compound; space group; method; result
Nd3B2N4; Immm; r2SCAN; volume 13 Å³ per atom
Sn4InMg4; I4/m; r2SCAN; states at Fermi level with spin-orbit coupling 0.45 per eV per atom